Q: What does r²SCAN give for Rb₂K₃TlCd₂Ga₂Se₈ [P2₁]?
A: The density is 4.36 g/cm3, the formation energy with respect to competing phases is 5 meV/atom and the cohesive energy per atom is 2.98 eV per atom.

Q: What does r2SCAN+DMFT at 600 K with a fixed double counting give for Fe₅Ni₄Si₁₈ [I4/mmm] (double counting: fixed, bands: r2scan, kelvin: 600, wavelength: 5000)?
A: The PM-phase bandgap Eg in the DMFT calculation of optical spectra is 0.0 eV, the reflectivity at 5000 nm (DMFT) is 93 %, the DMFT-calculated linear absorption coefficient for 5000 nm light is 48.2 per μm, the ratio of DMFT to DFT optical spectral weight up to 0.5 eV is 93 %, the solar-weighted absorptance of a smooth, flat surface from dynamical mean-field theory is 44 % and the daylight transmittance of a 10 nm film of the metal from dynamical mean-field theory is 38 %.

Task: estimate the r2SCAN+rVV10 result for SnSb₂ [Cmmm].
Answer: bulk modulus K 60 GPa

Task: estimate the r²SCAN result for rock-salt MgS [Fm-3m] (temperature: 300).
Answer: lattice thermal conductivity along the c axis at 300 K (BTE, r2SCAN) 17.01 W/mK